compound & space group & case & functional & remark & result & lab value \\
\hline
InAlPAs & P3m1 & - & LDA & without LO-TO splitting & top optical phonon 414 cm-1 & - \\
ordered PtGe0.5Si0.5 & Pmn21 & uniaxially strained by +0.75% along [010] & PBEsol & - & density of states within about 0.2 eV of the Fermi level 0.232 states/eV per atom; energy relative to the unstrained cell 0.379 meV/atom; uniaxial stress, positive in tension 0.939 GPa & - \\
MoMn3Zn4 & P4/mmm & - & PET-OMat-S (machine-learned potential) & - & lowest optical phonon at the zone centre (negative if imaginary) -48.16 cm⁻¹ & - \\
In3GaS4 & P3m1 & - & PBE+D3(BJ) & - & energy of formation -0.6 eV/atom & - \\
C49 TiSi2 & Cmcm & -0.75% biaxial strain in the (001) plane & PBEsol & doubtful: the average over energy may be far from the value at the Fermi level itself, and can even change the other way & density of states within about 0.2 eV of the Fermi level 0.259 states/eV per atom & - \\
LiCrRu2 & Fm-3m & - & WC & - & calculated band gap 0.0 eV & - \\
BaCaHfSnO6 & F-43m & - & LAK & - & calculated smallest direct gap 4.806 eV & - \\
ordered MoS1.25Se0.75 & Cm & -3.6% biaxial strain parallel to (100) & GFN1-xTB (tight binding) & doubtful: it relaxed to a cell whose proportions differ from the given one's by over 8% & volume 17 Å³/atom & - \\
ordered KBr0.5I0.5 & P4/mmm & - & HSE06 & - & calculated smallest direct gap 5.164 eV & - \\
Hf2Ag & Fmmm & - & PBEsol & - & volume 20 Å³/atom & - \\
HfZr3O8 & Amm2 & at 15 GPa & WC & - & hole mass (harmonic mean over directions) 1.074 m_e & - \\
InNiO3 & P63/mmc & - & MACE-MPA-0 (machine-learned potential) & - & volume 12 Å³/atom & - \\
CSiO4 & P-3m1 & - & MACE-MPA-0+D3(BJ) (machine-learned potential) & - & volume 14 Å³/atom & - \\
ordered Sn0.5Ge0.25Si0.25O2 & Pm & -3% biaxial strain parallel to (001) & PBEsol & - & mean electron mass 0.27 m_e & - \\
ZnO & P42/mnm & - & LDA & - & bulk modulus 146 GPa & ZnO (P63mc): bulk modulus 139.4 GPa (adiabatic) \\
NaRb3H4 & Pmmm & +0.5% uniaxial strain along [010] & PBE & - & mean electron mass 0.49 m_e & - \\
Ba2LaRuO6 & P-1 & uniaxially strained by -1% along [100] & WC & - & net moment 0.3 μB/atom & - \\
ordered Sc0.75Al0.25N & Cmmm & (001) biaxial strain, ε_∥ = +1.6%, ε_⊥ = 0 & PBEsol & - & lowest optical phonon at the zone centre (negative if imaginary) 152.2 cm⁻¹ & - \\
ordered CdTe0.75Se0.25 & P-43m & - & LDA & - & hole mass (harmonic mean over directions) 0.107 m_e & - \\
AuCu3-type YSn3 & Pm-3m & - & r²SCAN & - & bulk modulus 64 GPa & - \\
Sc2Ru3Co3C2 & P-4m2 & - & revPBE & - & density of states within about 0.2 eV of the Fermi level 0.578 states/eV per atom & - \\
In2Ga2SSe3 & P3m1 & -1.5% biaxial strain in the (0001) plane & PET-OMat-S+D3(BJ) (machine-learned potential) & - & energy relative to the unstrained cell 3.690 meV/atom; mean in-plane stress, positive in tension -1.577 GPa & - \\
ordered MgSn0.75Si0.25P2 & P3m1 & - & PET-OMat-S (machine-learned potential) & without LO-TO splitting & top optical phonon 488 cm-1 & - \\
InAuO & Cmme & - & MACE-MPA-0 (machine-learned potential) & - & volume 22 Å³/atom & - \\